LaIrSi3 (space group I4mm)
functional: r2SCAN+rVV10
density of states within about 0.2 eV of the Fermi energy: 0.300 states/eV per atom